PET-MAD-S 1.6 (machine-learned potential) predicts that Nb2IrPd [P4/mmm] has a single-crystal elastic constant C44 of 102.4 GPa, a Poisson's ratio from the Hill-averaged bulk and shear moduli of 0.323, a longitudinal sound speed in the polycrystalline material of 5.072 km s⁻¹, a shear sound speed (polycrystalline) of 2.592 km s⁻¹ and a ΘD (elastic) of 342.5 K. TASK predicts that a slab cut parallel to the (100) plane of CaAl₂Se₄ (thickness ≈ 7 Å, indices referred to the ordered cell, Te substituted for the outermost Se) has a calculated bandgap of 3.9 eV. DFT-r2SCAN gives PuRu [#221] (remark: doubtful) an E_f of -0.3 eV atom⁻¹. DFT-r2SCAN predicts that Sr substituting for Cd in chalcopyrite CdGeAs2 [I-42d] (1 in 8) has a substitution energy of -0.6 eV. Stillinger-Weber (force field) gives Cd4ZnSe5 [R3m] a Hill shear modulus of 30.35 GPa, a Young's modulus (Voigt–Reuss–Hill average) of 77.15 GPa, a single-crystal elastic constant C11 of 103.8 GPa, a single-crystal elastic constant C12 of 37.13 GPa, a single-crystal elastic constant C13 of 31.54 GPa and a single-crystal elastic constant C33 of 97.69 GPa. HSE12s predicts that the neutral point defect V_Ba (site 2 of 2) in BaBiO₃ [#146] (30-atom supercell) (remark: doubtful: the moment doesn't fit the electron count, so bands are partly filled on this k-mesh) has a calculated width of the largest electronic gap close to EF of 0.943 eV, a calculated E_LUMO − E_HOMO of 0.000 eV, a total spin moment ms of the cell of 1 μ_B and a maximum local spin moment of 0.124 μ_B. DFT-HSE06 gives La₃Bi₂Te [#164] a N(E) within ~0.4 eV of EF of 0.318 states/eV per atom. DFT-PBEsol predicts that a slab cut parallel to the (100) plane of ScHfSn (~8 Å slab cut parallel to {110} of the tetragonal parent structure, with Zr occupying the outermost Sc sites) has an E_vac − EF of 3.9 eV.